MACE-MPA-0 (machine-learned potential) run on trigonal TaTi5C4 [P3m1, #156] finished: lowest zone-center optical phonon frequency (negative if imaginary) = -70.98 1/cm
HSE06 run on orthorhombic Al2ZrO5 [Cmcm, #63] finished: lowest zone-center optical phonon frequency (negative if imaginary) = -65.04 1/cm
PBEsol run on tetragonal Mg3Co4Ga [P4/mmm, #123] finished: lowest zone-center optical phonon frequency (negative if imaginary) = 102.2 1/cm
MACE-MPA-0 (machine-learned potential) run on monoclinic Ti3Cu7 [C2/m, #12] finished: lowest zone-center optical phonon frequency (negative if imaginary) = 27.88 1/cm